According to r2SCAN, the magnesium zinc oxide MgZn3O4 in Cm has a mean atomic volume of 12 Å^3/atom. According to r2SCAN, AgBO2 in P2_1/c has a D_calc of 4.78 g cm⁻³, an energy above the convex hull of competing phases of 63 meV atom⁻¹ and an atomisation energy per atom of 5.31 eV atom⁻¹. According to r²SCANh, the indium gallium antimonide InGa2Sb3 in Cmc2_1 has a total magnetic moment per atom of 0.0 μB/atom. According to r²SCAN+rVV10, a (1 0 0)-oriented Ba2H4O surface in P2_1/m has a specific surface energy of 0.5 J/m². According to r2SCAN, Cs8N22O2 in P4_2cm has a total magnetic moment per atom of 0.0 μB/atom. According to r2SCAN, ZnS in R3m has a total magnetic moment per atom of 0.0 μB/atom. According to r2SCAN, the (0001) facet of lead platinum iridium oxide Pb4PtIr3O14 in R-3m has a specific surface energy of 1.2 J/m². At the r2SCAN level, the (1 0 0) facet of thallium hafnium sulfide TlHf2S4 in P2/c shows a specific surface energy of 0.1 J/m². At the r2SCAN level, SnTaN2 in P63/mmc shows a shear elastic modulus of 100 GPa and an elastic modulus of 253 GPa. At the r2SCAN level, a (1 0 0)-oriented WHfGa2Sr4O12 surface in P4/m shows a specific surface energy of 1.4 J/m². According to r2SCAN, the (0001) facet of hafnium lead carbide Hf3Pb2C2 in R-3m has a specific surface energy of 0.1 J/m². According to r²SCAN+rVV10, Sn2GeS3 in Pnma has a ΔHf of -0.4 eV atom⁻¹. According to r²SCANh, Zn2Cd2PSe2Br in P222_1 has a ΔHf of -0.7 eV atom⁻¹. According to r2SCAN, Mg2Cu8GdNaSi4Te4Se12 in Pm (remark: the magnetic order is undecided) has a total magnetic moment per atom of 0.2 μB/atom. At the r²SCAN+rVV10 level, Na5Al32Ge4 in P4mm shows a D_calc of 2.87 g cm⁻³, an energy above the convex hull of competing phases of 29 meV atom⁻¹, an atomisation energy per atom of 3.50 eV atom⁻¹ and a DOS at the Fermi level of 0.30 per eV per atom. At the r²SCAN+rVV10 level, intermetallic K3Ir9In3Sn8 in P3m1 shows an equilibrium crystal shape (ECS) elongation of 1, an ECS flatness of 3.71, a largest {hkl} Wulff area fraction of 67 %, an average surface energy γ_avg of the Wulff particle of 0.47 J/m², a 5 nm particle formation energy of -0.004 eV atom⁻¹ and an equilibrium crystal shape (ECS) sphericity Ψ of 0.67.